amorphous SiO2 with 4.1 OH groups/nm², F atom (in CF2; bonded to C; one of 2 alike) of reacted CF2 (inserted into a surface Si-O bond), surface concentration Γ = 0.69 nm⁻² / r2SCAN+rVV10 (remark: one small patch, and a learned potential made the glass; the surface is metastable, as it has a lower form; other products may be lower) / interatomic distance between bonded F and C atoms 1.37 angstrom / vertical distance above the highest heavy atom of the adsorbate-free surface 0.3 angstrom